Calculated properties

DFT-PBE gives GeSi2C2Sn in Cm (-0.75% biaxial strain in the (100) plane) a volume of 15 Å³/atom.